formula  symmetry  system  functional  remark  result
RbAgAlF6  C2  -  DFT (PBEsol)  -  average volume per atom 17.0 Å3/atom
Sc2Rh2Zn  Immm  -  hybrid DFT (HSE06)  -  density of electronic states g(E) within roughly 0.2 eV on either side of the Fermi level 0.393 states/eV per atom
cubic C4 Hf1 Nb3  Pm-3m  -  PET-OMat-S (machine-learned potential)  -  Voigt–Reuss–Hill shear modulus 162.8 GPa; Hill Young's modulus EH 406.7 GPa; elastic modulus C11 561.8 GPa; elastic modulus C12 125.1 GPa; elastic modulus C44 133.5 GPa; ν_VRH 0.249
trigonal As1 Lu3 S2  P-3m1  -  DFT (r2SCAN)  -  crystallographic density Dx 8.977 g cm⁻³; ⟨dNN⟩ 2.726 Å; length of lattice vector a 3.882 Å; cell parameter along the c axis 9.408 Å; ⟨d⟩ from the Lu site to its 6 NNs 2.736 Å
AlGa2PAs2  I-4m2  +2% uniaxial strain along [100]  DFT (r2SCAN)  -  lowest Γ-point phonon frequency excluding acoustic modes (imaginary reported as negative) 88.79 cm⁻¹; relative permittivity εr (electronic contribution, averaged over directions) 9.716; directionally averaged long-wavelength refractive index 3.117
orthorhombic PtSi  Pnma  +2% uniaxial strain along [001], other dimensions held  MACE-MPA-0 (machine-learned potential)  -  lowest Γ-point phonon frequency excluding acoustic modes (imaginary reported as negative) 19.56 cm⁻¹
trigonal Ga1 In1 N3 Sc1  P3m1  under 6 GPa pressure  DFT (PBEsol)  -  lowest Γ-point phonon frequency excluding acoustic modes (imaginary reported as negative) 119.9 cm⁻¹; κl,avg (300 K) 8.820 W/mK; κ_lat ⊥ c at 300 K 9.098 W/mK; lattice thermal conductivity in the c direction at 300 K 8.263 W/mK; mean phonon thermal conductivity κph at 300 K, excluding phonon-isotope scattering 8.847 W/mK
L12 TiIr3  Pm-3m  +2% (111) biaxial strain  MACE-MPA-0 (machine-learned potential)  -  lowest Γ-point phonon frequency excluding acoustic modes (imaginary reported as negative) 107.0 cm⁻¹
monoclinic Ca2 Cu4 Se1 Te3  Cm  under 6 GPa pressure  DD-r2SCANH  -  calculated Eg^dir 1.836 eV
tetragonal Al1 As4 Au1 Ga2  I-42m  -  GFN1-xTB (tight binding)  without LO-TO splitting  highest-frequency Γ mode without LO–TO splitting 348 cm⁻¹
trigonal C1 Lu2 N2 O2  P-3m1  -  DFT (r2SCAN)  -  static dielectric constant ε0 11.2
orthorhombic Al2 Cu1 Pt1  Cmmm  in the unit cell of IrPtAl2  vdW-DF-cx  -  density of electronic states g(E) within roughly 0.2 eV on either side of the Fermi level 0.274 states/eV per atom; average band velocity magnitude at EF 8.189 10⁵ m/s